Calculated properties

1. Ge(OH)F2-SiH3 (SiGe cluster model) + H2O at TS1 of aqueous Ge-Si bond cleavage, 3 further explicit waters, in pure water, associative path; at this point: Ge-O forms and H transfer: ωB97M-V/SMD//B3LYP-D4 Ge-Si Wiberg bond order (bond to the leaving group) 0.91, intrinsic atomic orbital charge on the central Ge 1.41 e, intrinsic atomic orbital charge on the leaving Si 0.41 e, Ge-O Wiberg bond order (forming bond) 0.37
2. the transition state in the aqueous oxidation of the Ge-Si bond of GeH2(SiH3)-SiH3 (a cluster model of SiGe) by H2O2 with HCl, 3 further explicit waters, etchant at 1 mol/L, its parts already together, one-step oxidation; at this point: Ge-O forms, Si-O forms, Ge-Si breaks, O-O breaks and 2 H transfers: ωB97M-V/SMD//B3LYP-D4 Ge-Si Wiberg bond order (bond to the leaving group) 0.81, intrinsic atomic orbital charge on the central Ge 0.02 e, intrinsic atomic orbital charge on the leaving Si 0.61 e, Ge-O Wiberg bond order (forming bond) 0.12
3. the ninth transition state in the aqueous oxidation of the Ge-Si bond of Ge(OH)3-SiH3 (a cluster model of SiGe) by peracetic acid with HF, 3 further explicit waters, etchant at 1 mol/L, its parts already together, multistep oxidation; at this point: Ge-O forms, O-O breaks and 3 H transfers: ωB97M-V/SMD//B3LYP-D4 Ge-Si Wiberg bond order (bond to the leaving group) 0.12, intrinsic atomic orbital charge on the central Ge 1.01 e, intrinsic atomic orbital charge on the leaving Si 0.95 e, Ge-O Wiberg bond order (forming bond) 0.26
4. TS2 (aqueous Ge–Si cleavage by OH⁻, Ge(SiH3)(OH)F-SiH3 cluster model of SiGe), 3 further explicit waters, etchant at 1 mol/L, associative path; at this point: Ge-Si breaks: ωB97M-V/SMD//B3LYP-D4 Ge-Si Wiberg bond order (bond to the leaving group) 0.08, intrinsic atomic orbital charge on the central Ge 1.35 e, intrinsic atomic orbital charge on the leaving Si -0.29 e
5. the second intermediate in the aqueous oxidation of the Ge-Si bond of Ge(SiH3)2(OH)-SiH3 (a cluster model of SiGe) by H2O2, 3 further explicit waters, etchant at 1 mol/L, multistep oxidation; at this point: with the bond whole: ωB97M-V/SMD//B3LYP-D4 Ge-Si Wiberg bond order (bond to the leaving group) 0.34, intrinsic atomic orbital charge on the central Ge 0.02 e, intrinsic atomic orbital charge on the leaving Si 0.87 e